According to PET-OMat-S (machine-learned potential), AlInCuLiSe4 (I-4) has a c44 of 26.30 GPa, a frequency of the highest optical mode at Γ in the computed cell of 367.6 cm-1, an energy relative to the composition-weighted average of Cu2InAlSe4 and Li2InAlSe4 in their I-4 forms of 6.020 meV per atom, a Poisson's ratio (Voigt–Reuss–Hill average) of 0.303, a polycrystalline longitudinal sound velocity of 4.003 km s⁻¹ and a transverse elastic wave velocity in the polycrystal of 2.129 km s⁻¹.
According to PET-MAD-S 1.6 (machine-learned potential), BaSbH (R3m) has a cell volume per atom of 30 A^3/atom.
According to r²SCAN, VWTiC3 (P3m1) (-1% (10-10) biaxial strain) (remark: without LO-TO splitting) has an ω_max(Γ) of 696 cm-1.
According to BEEF-vdW, Al4Cu (R-3m) (in the AgAl4 lattice) has a ρλ figure of merit for c-axis transport of 8.913 10⁻¹⁶ Ω m².
At the HSE06 level, SrN3F (P21/m) (remark: doubtful) shows a mh* (harmonic average over directions) of 2.167 m0.
According to MACE-MPA-0 (machine-learned potential), AuLiNi6Pt4 (I4/mmm) has a cell volume per atom of 13 A^3/atom.
According to OFR2, ZrTa2N3 (Ima2) has an electronic density of states near the Fermi level (within about 0.4 eV) of 0.247 states/eV per atom.
At the MGGAC level, CdHgMg4S6 (P3m1) shows a me* of 0.32 m0.
At the MACE-MPA-0 (machine-learned potential) level, Au2HgSiS3Te (Cm) shows a lowest Γ-point phonon frequency excluding acoustic modes (imaginary reported as negative) of 15.68 cm-1.
Measurements on CoZr2 (I4/mcm) find a = 6.363, c = 5.469 Å (CuAl2 type, single crystal, single-crystal X-ray diffraction). At the r²SCAN level, CoZr2 (I4/mcm) shows a unit cell dimension a of 6.296 Å, a lattice constant c of 5.566 Å, a mass per unit volume of 7.267 g/cm^3 and an average distance from each atom to its closest neighbor of 2.708 Å.
At the DD-r²SCANH level, TiAl2CaO6 (R-3) shows a calculated bandgap of 6.6 eV.
At the HSE06 level, AlCu6Mo (P4/mmm) (in the MoNi6Al lattice) shows an electronic density of states near the Fermi level (within about 0.2 eV) of 0.402 states/eV per atom.